Calculated properties

DFT (PBEsol) run on cubic Mo1 O6 W1 (Fm-3m, cubic), (001)-plane biaxial strain: +2.4% finished: strain energy = 24.74 meV/atom, mean in-plane stress (negative in compression) = 12.64 GPa
r2SCAN meta-GGA run on tetragonal Al2 As1 P1 (P-4m2, tetragonal), strained +4.5% in shear between [001] and [110] finished: strain energy = 8.582 meV/atom, τ_shear = 2.826 GPa
PET-OMat-S (machine-learned potential) run on Ge3Si3N8 (P-6), +1.5% uniaxial strain along [1-100] finished: strain energy = 2.062 meV/atom, uniaxial stress (+ tensile, − compressive) = 3.870 GPa
PET-OMat-S (machine-learned potential) run on monoclinic Au1 Hg1 P2 Pb1 (Cm, monoclinic), [001] axis strained by -3.6%, remaining dimensions unchanged finished: strain energy = 4.004 meV/atom, uniaxial stress (+ tensile, − compressive) = -1.678 GPa
DFT (PBEsol) run on rhombohedral I2 K1 Na1 (R-3m, rhombohedral), (0001)-plane biaxial strain: -3% finished: strain energy = 4.962 meV/atom, mean in-plane stress (negative in compression) = -0.675 GPa
PET-OMat-S (machine-learned potential) run on orthorhombic B4 Fe2 Mo1 (Immm, orthorhombic), (100)-plane biaxial strain: +1.5% finished: strain energy = 6.713 meV/atom, mean in-plane stress (negative in compression) = 8.355 GPa
PET-MAD-S 1.6 (machine-learned potential) run on In3Ga3Al2N8 (Cm), +3% biaxial strain in the (100) plane finished: strain energy = 23.99 meV/atom, mean in-plane stress (negative in compression) = 9.550 GPa
DFT (PBE) run on trigonal Ge1 Si1 Sn2 (P3m1, trigonal), +1.5% (0001) biaxial strain, out-of-plane dimension fixed finished: strain energy = 4.683 meV/atom, mean in-plane stress (negative in compression) = 1.724 GPa
PET-MAD-S 1.6 (machine-learned potential) run on rhombohedral Al2 Ga1 In1 Se6 (R3, rhombohedral), +1% [11-20] uniaxial strain finished: strain energy = 0.585 meV/atom, uniaxial stress (+ tensile, − compressive) = 0.866 GPa
PET-OMAD-S (machine-learned potential) run on trigonal Hg3 S1 Te2 (P3m1, trigonal), +1.5% [0001] uniaxial strain finished: strain energy = 1.269 meV/atom, uniaxial stress (+ tensile, − compressive) = 0.853 GPa
PET-OMAD-S (machine-learned potential) run on tetragonal C1 N1 Nb2 (P4/mmm, tetragonal), (001)-plane biaxial strain: +1% finished: strain energy = 4.413 meV/atom, mean in-plane stress (negative in compression) = 6.253 GPa
MACE-MPA-0 (machine-learned potential) run on triclinic Co1 Fe1 La2 O6 (P-1, triclinic), +3% [100] uniaxial strain finished: strain energy = 4.961 meV/atom, uniaxial stress (+ tensile, − compressive) = 4.142 GPa
DFT-LDA run on I1 Tl1, 2D form, biaxial in-plane strain ε = +1.5% finished: strain energy = 3.009 meV/atom, mean in-plane 2D stress (positive = tensile) = 0.545 N/m
MACE-MPA-0+D3(BJ) (machine-learned potential) run on hexagonal YAlO3, -0.8% [1-100] uniaxial strain finished: strain energy = 0.357 meV/atom, uniaxial stress (+ tensile, − compressive) = -1.208 GPa
DFT (PBEsol) run on rhombohedral BiAlO3 (R3c, rhombohedral), +2% (0001) biaxial strain, out-of-plane dimension fixed finished: strain energy = 11.24 meV/atom, mean in-plane stress (negative in compression) = 7.834 GPa
DFT (PBEsol) run on NaLiAsPN4 (I-4), -1.5% uniaxial strain along [001] finished: strain energy = 0.646 meV/atom, uniaxial stress (+ tensile, − compressive) = -1.163 GPa
PBE+D3(BJ) run on monoclinic Mo1 S1 Se3 W1 (Cm, monoclinic), (100)-plane biaxial strain: -2.4% finished: strain energy = 17.56 meV/atom, mean in-plane stress (negative in compression) = -6.346 GPa
SevenNet-l3i5 (machine-learned potential) run on cubic Ge1 Si1 V6 (Pm-3, cubic), [001] axis strained by +2.4%, remaining dimensions unchanged finished: strain energy = 5.830 meV/atom, uniaxial stress (+ tensile, − compressive) = 5.813 GPa
DFT (PBEsol) run on monoclinic B4 Fe5 Mn5 Si2 (Cm, monoclinic), -3% (001) biaxial strain, out-of-plane dimension fixed (remark: doubtful) finished: strain energy = 26.68 meV/atom
Tersoff (force field) run on orthorhombic O2 Si1 (Imma, orthorhombic), (100)-plane biaxial strain: -0.8% finished: strain energy = 0.921 meV/atom, mean in-plane stress (negative in compression) = -0.935 GPa
SevenNet-0 (machine-learned potential) run on orthorhombic Al1 As5 Ga4 (Imm2, orthorhombic), +0.75% [010] uniaxial strain finished: strain energy = 0.326 meV/atom, uniaxial stress (+ tensile, − compressive) = 0.574 GPa
MACE-MPA-0 (machine-learned potential) run on triclinic Al1 Mn1 O3 (P-1, triclinic), (001)-plane biaxial strain: -1.2% finished: strain energy = 3.360 meV/atom, mean in-plane stress (negative in compression) = -4.541 GPa
PET-OMat-S (machine-learned potential) run on rhombohedral C5 Nb4 Ta1 (R-3m, rhombohedral), strained +1.5% in shear between [11-20] and [0001] (remark: doubtful) finished: strain energy = 1.550 meV/atom, τ_shear = 2.894 GPa
DFT (PBEsol) run on Hf2ZrTiO8 (P2), -0.8% uniaxial strain along [001] finished: strain energy = 0.228 meV/atom, uniaxial stress (+ tensile, − compressive) = -0.707 GPa